Computed values

* Ga3InAs3Sb (space group Cm): r²SCAN (remark: doubtful) extinction coefficient at 589 nm 0.949
* Zn3Cd5SeTe7 (space group Pmm2): mBJ (remark: doubtful) extinction coefficient at 589 nm 0.089, n(193 nm) 1.929, extinction coefficient at 193 nm 2.137
* InAlGa3Sb5 (space group Cm): r²SCAN (remark: doubtful) extinction coefficient at 589 nm 1.506
* MoSiGe (space group P3212): PBEsol (remark: doubtful) extinction coefficient at 589 nm 2.420
* HfZrTiN2 (space group Cm): PBEsol (remark: doubtful: two programs disagree under PBEsol) extinction coefficient at 589 nm 2.833
* Li4Rh2AlGa (space group P-4m2): PBEsol (remark: doubtful) extinction coefficient at 589 nm 3.717
* ZrW2MoSe3S5 (space group Pm): r2SCAN+D3(BJ) (remark: doubtful) extinction coefficient at 589 nm 0.633
* ZrSe (space group I41md): HSE06 (remark: doubtful) extinction coefficient at 589 nm 2.659
* ZnCuMo2O8 (space group P-1): HSE06 extinction coefficient at 589 nm 0.000
* HgTe (space group F-43m), Sb substituting for Hg, 25% Sb: LDA (remark: doubtful) extinction coefficient at 589 nm 1.912, n(193 nm) 1.167
* ScBiO3 (space group P-1), neutral Sc on the Bi site (ScBi), 30-site supercell: r²SCAN extinction coefficient at 589 nm 0.000
* pyrite-type SnO2 (space group Pa-3): r²SCAN (remark: doubtful) extinction coefficient at 589 nm 0.220
* LaAgS2O8 (space group P-3m1): ωB97X extinction coefficient at 589 nm 0.000, extinction coefficient at 193 nm 0.000
* Zn8SeTe7 (space group Pmm2): M08-SO (remark: doubtful) extinction coefficient at 589 nm 0.000, extinction coefficient at 193 nm 1.619
* HfScAs (space group Pmm2): PBEsol (remark: doubtful: two programs disagree under PBEsol) extinction coefficient at 589 nm 2.534
* FeRuAl6 (space group Pmn21): PBEsol (remark: doubtful: two programs disagree under PBEsol) extinction coefficient at 589 nm 1.998, n(193 nm) 1.115
* ZrVB4 (space group P6/mmm): r²SCAN (remark: doubtful: two programs disagree under PBEsol) extinction coefficient at 589 nm 2.987
* BeZn2Hg2Te5 (space group Pm): PBEsol (remark: doubtful: two programs disagree under PBEsol) extinction coefficient at 589 nm 1.209
* Sr2Pd3Au3Ga2 (space group C2/m): SCAN (remark: doubtful) extinction coefficient at 589 nm 3.551
* GeS2 (space group P42/nmc): LDA (remark: doubtful) extinction coefficient at 589 nm 0.233, extinction coefficient at 193 nm 2.081